Computed values

With r²SCAN+rVV10, we obtain for ZrAs2Se5 (P-1) a mean atomic volume of 26.2 Å3/atom. Calculations on LiTcO4 (P2_1/c) with HSE06 yield a theoretical energy band gap of 4.67 eV.